Computed values

LuMn4Al8 in I4/mmm
functional: revPBE
density of electronic states g(E) within roughly 0.4 eV on either side of the Fermi level: 0.705 states/eV per atom

trigonal HfMo2N3 in P-3m1
functional: DFT (PBEsol)
density of electronic states g(E) within roughly 0.4 eV on either side of the Fermi level: 0.374 states/eV per atom

monoclinic CuIn2Al3O8 in Cm, biaxial ε∥ = -1.5%, (001) plane
functional: PBE+U
density of electronic states g(E) within roughly 0.4 eV on either side of the Fermi level: 0.051 states/eV per atom

Ta2WMoS8 in Cm, +2.4% biaxial strain in the (001) plane, other dimensions held
functional: PBE+D3(BJ)
density of electronic states g(E) within roughly 0.4 eV on either side of the Fermi level: 0.408 states/eV per atom
strain-induced change in total energy: 8.896 meV atom⁻¹
mean in-plane stress (negative in compression): 3.132 GPa

tetragonal Ba2CoS2Br2 in I4/mmm, AFM, alternating (001) planes
functional: DFT (PBE)
density of electronic states g(E) within roughly 0.4 eV on either side of the Fermi level: 0.447 states/eV per atom
maximum local spin moment: 2.045 μB
ΔE vs. the FM-initialized calculation: -36.97 meV per Co atom

Hf3NbS8 in P2/m, +3% uniaxial strain along [010]
functional: r²SCAN+D3(BJ)
remark: doubtful
density of electronic states g(E) within roughly 0.4 eV on either side of the Fermi level: 0.256 states/eV per atom

orthorhombic AuCu3O8 in Amm2, P = 8 GPa
functional: r²SCAN+rVV10
density of electronic states g(E) within roughly 0.4 eV on either side of the Fermi level: 0.549 states/eV per atom

cubic Ti2Ni in Fd-3m
functional: AM05
remark: doubtful: the average over energy may be far from the value at the Fermi level itself, and can even change the other way
density of electronic states g(E) within roughly 0.4 eV on either side of the Fermi level: 1.480 states/eV per atom

monoclinic TiMo3Ge8 in Pm, -2% uniaxial strain parallel to [100]
functional: DFT (PBE)
density of electronic states g(E) within roughly 0.4 eV on either side of the Fermi level: 0.367 states/eV per atom

orthorhombic PdWS4 in Imma
functional: DFT (PBEsol)
density of electronic states g(E) within roughly 0.4 eV on either side of the Fermi level: 0.535 states/eV per atom

tennantite (Cu12As4S13), biaxially strained by +2% in the (001) plane, cell otherwise fixed
functional: DFT (PBE)
density of electronic states g(E) within roughly 0.4 eV on either side of the Fermi level: 0.347 states/eV per atom

orthorhombic MnCoNi2 in Pmmm
functional: rev-vdW-DF2
density of electronic states g(E) within roughly 0.4 eV on either side of the Fermi level: 1.315 states/eV per atom
maximum local spin moment: 2.792 μB

orthorhombic Ta2WReS8 in Pmm2
functional: DFT-LDA
density of electronic states g(E) within roughly 0.4 eV on either side of the Fermi level: 0.217 states/eV per atom

tetragonal TiNbCuRuAl4 in P-4m2, -1.5% uniaxial strain parallel to [100]
functional: DFT (PBE)
density of electronic states g(E) within roughly 0.4 eV on either side of the Fermi level: 0.659 states/eV per atom
strain-induced change in total energy: 1.119 meV atom⁻¹
σ_uniaxial (tensile > 0): -1.366 GPa

orthorhombic NbMo3S8 in Imm2, biaxial ε∥ = +2.4%, (010) plane
functional: PBE+rVV10L
remark: doubtful
density of electronic states g(E) within roughly 0.4 eV on either side of the Fermi level: 0.233 states/eV per atom

trigonal Zr5Mn5Si6 in P31m
functional: DFT (PBE)
density of electronic states g(E) within roughly 0.4 eV on either side of the Fermi level: 0.732 states/eV per atom
electron spin polarization in an energy window around EF: -8.19 %
maximum local spin moment: 2.862 μB